{"formula": "amorphous InGaZnO₄ with a low mass density of 4.75 g cm⁻³", "case": "Ga atom (neighbours O at 1.80, 1.82, 1.86 and 1.88 Å; nearest metal Ga at 2.75 Å; 4.09 Å from the defect) at interstitial H (charge 0; as H on metal; nearest metals Zn at 1.6 Å, Ga at 3.5 Å, Ga at 4.1 Å, Ga at 4.2 Å and In at 4.4 Å)", "xc": "HSE06 on r2SCAN geometries", "remark": "a learned potential made the glass; this method's Ga and In couplings were 30 to 70% too small in two measured radicals; the isotropic part lacks core polarization; this form is never the stable one in HSE06", "isotropic ⁶⁹Ga hyperfine coupling [MHz]": -10.0, "principal ⁶⁹Ga hyperfine value (smallest in size) [MHz]": -2.9, "principal ⁶⁹Ga hyperfine value (middle in size) [MHz]": -13.1, "principal ⁶⁹Ga hyperfine value (largest in size) [MHz]": -14.0}
{"formula": "a-Ga-Zn-O (cation ratio Ga:Zn = 1:1)", "case": "Ga atom (neighbours O at 1.81, 1.85 and 1.90 Å; H at 1.62 Å; nearest metal Zn at 3.00 Å; 1.62 Å from the defect) at an O vacancy holding one H (charge 0; as H on metal; the missing O was bonded to 2 Ga and 1 Zn; nearest metals Zn at 1.8 Å, Ga at 1.9 Å, Ga at 2.1 Å, Zn at 3.4 Å and Ga at 3.5 Å)", "xc": "HSE06 on r2SCAN geometries", "remark": "not checked against measurements; a learned potential made the glass; this method's Ga and In couplings were 30 to 70% too small in two measured radicals; the isotropic part lacks core polarization; this form is never the stable one in HSE06", "isotropic ⁶⁹Ga hyperfine coupling [MHz]": 414, "principal ⁶⁹Ga hyperfine value (smallest in size) [MHz]": 395, "principal ⁶⁹Ga hyperfine value (middle in size) [MHz]": 396, "principal ⁶⁹Ga hyperfine value (largest in size) [MHz]": 451}
{"formula": "a-Ga-Zn-O (cation ratio Ga:Zn = 2:1)", "case": "Ga atom (neighbours O at 1.79, 1.82, 1.86 and 1.88 Å; nearest metal Ga at 3.10 Å; 4.55 Å from the defect) at an O vacancy (charge +1; the missing O was bonded to 2 Ga and 2 Zn; nearest metals Ga at 1.8 Å, Zn at 2.1 Å, Ga at 2.4 Å, Zn at 2.5 Å and Ga at 3.4 Å)", "xc": "HSE06 on r2SCAN geometries", "remark": "not checked against measurements; a learned potential made the glass; this method's Ga and In couplings were 30 to 70% too small in two measured radicals; the isotropic part lacks core polarization; this form is never the stable one in HSE06", "isotropic ⁶⁹Ga hyperfine coupling [MHz]": 58.0, "principal ⁶⁹Ga hyperfine value (smallest in size) [MHz]": 55.1, "principal ⁶⁹Ga hyperfine value (middle in size) [MHz]": 55.4, "principal ⁶⁹Ga hyperfine value (largest in size) [MHz]": 63.6}
{"formula": "In-Ga-Zn oxide (amorphous, 1:3:2 metal atomic ratio)", "case": "Ga atom (neighbours O at 1.83, 1.84, 1.85 and 1.89 Å; nearest metal Ga at 3.12 Å; 6.7 Å from the defect) at an O vacancy holding one H (charge 0; as H on metal; the missing O was bonded to 1 In, 1 Ga and 2 Zn; nearest metals Ga at 1.6 Å, Zn at 1.9 Å, In at 2.6 Å, Zn at 2.6 Å and Zn at 3.6 Å)", "xc": "HSE06 on r2SCAN geometries", "remark": "not checked against measurements; a learned potential made the glass; it may ionize in a larger cell; this method's Ga and In couplings were 30 to 70% too small in two measured radicals; the isotropic part lacks core polarization; this form is never the stable one in HSE06", "isotropic ⁶⁹Ga hyperfine coupling [MHz]": 47.7, "principal ⁶⁹Ga hyperfine value (smallest in size) [MHz]": 46.3, "principal ⁶⁹Ga hyperfine value (middle in size) [MHz]": 46.5, "principal ⁶⁹Ga hyperfine value (largest in size) [MHz]": 50.3}